bare Rh(111), butanethiol adsorbed, 0.99 nm² cell | transition-state theory on r2SCAN+rVV10 (remark: r2SCAN+rVV10's magnetism here may be an artefact) | Arrhenius activation energy of molecular desorption (250 °C): 1.89 eV | log10 of the prefactor of molecular desorption in s⁻¹ (250 °C): 18.0 | log10 of the rate constant of molecular desorption in s⁻¹ (150 °C): -4.5 | log10 of the rate constant of molecular desorption in s⁻¹ (250 °C): -0.1 | log10 of the rate constant of molecular desorption in s⁻¹ (350 °C): 2.8 | log10 of the rate constant of molecular desorption in s⁻¹ (450 °C): 4.8
gas-phase dissociation SiMe2(CF3)⁻ → SiMe2 + CF3⁻ | ωB97M-V//ωB97X-D3(BJ) (remark: not checked against measurements) | dissociation energy at 0 K: 2.61 eV
gas-phase dissociative ionization e⁻ + InMeF2 → InMeF + F⁺ + 2 e⁻ | CCSD(T)//ωB97X-D3(BJ) (remark: not checked against measurements) | thermochemical threshold energy at 0 K: 22.15 eV
cubic indium arsenide (space group F-43m, cubic), Mg_In | r2SCAN+rVV10 | Bader charge of the Mg atom (defect charge -1): 1.59 e
LaCu2 (space group P6/mmm, hexagonal) | r²SCAN (remark: not checked against measurements) | squared Drude plasma energy (along a): 31.9 eV² | squared Drude plasma energy (along c): 19.1 eV²
lone copper adatom on the bare (-111) facet of monoclinic-phase HfO2 | r2SCAN+rVV10 | distance to the nearest O atom (at the easiest hop's saddle): 2.49 Å | height above the clean surface's outermost atom (at the easiest hop's saddle): 0.91 Å | Bader charge (at the easiest hop's saddle): 0.06 e | magnitude of its Hirshfeld spin moment (at the easiest hop's saddle): 0.59 μB
In-Ga-Zn oxide (amorphous, 3:2:1 metal atomic ratio), O atom (bonded to 1 In and 2 Ga at 1.88 to 2.11 Å), quenched sample no. 2, free of defects | r2SCAN with semicore states (remark: such values missed their lab check; a learned potential made the glass) | quadrupole coupling C_Q of ¹⁷O: 4.42 MHz
silicon (space group Fd-3m, cubic), interstitial palladium at an intrinsic stacking fault on the (111) plane, charge state 0, relative to its most stable bulk site | HSE06 on r2SCAN geometries (VASP) (remark: not checked against measurements) | site energy (0.1 Å from the fault's middle, beside 6 Si): -0.101 eV
2H-molybdenum diselenide, Zr_Mo | HSE06 (remark: less sure for a partly filled d or f shell; a lower state may be missing) | transition level above valence band (0/-1): 0.25 eV | transition level below conduction band (0/-1): 1.17 eV
bare cubic TaN(100), distorted, N atom (in N2; bonded to N, and to Ta of the surface) of reacted N2O (split into N2 (on Ta) and O (on Ta)), coverage 0.65 per nm² | PBEsol ΔSCF on r2SCAN+rVV10 geometries (remark: not checked against measurements; the thin slab distorts; the surface is metastable, as it has a lower form; the slab is probably too thin, so it may be 0.4 eV off; other products may be lower) | core-level N 1s binding-energy shift (relative to N bonded to N in gaseous N2O, after adding the adsorbate-free surface's work function): -4.80 eV
amorphous HfF4 (a-HfF4), reaction Hf* + 4 F* + 2 CO(g) → Hf vacancy + HfF4(CO)2(g) at a top Hf atom (originally bonded to 6 F), 1.39 nm² supercell | RPBE//r2SCAN+rVV10 (remark: not checked against measurements; one site of one small amorphous model) | overall reaction energy per atom removed: 0.56 eV
reaction Mo(s) + MoO2Br2(g) → MoBr2(s) + MoO2(s) | optB88-vdW//rev-vdW-DF2 (remark: this method missed its lab check, putting depositions too far uphill) | electronic reaction energy: -2.78 eV | reaction free energy with each gas at 1 bar (200 °C): -1.59 eV | reaction free energy with each gas at 1 bar (300 °C): -1.35 eV | reaction free energy with each gas at 1 bar (400 °C): -1.12 eV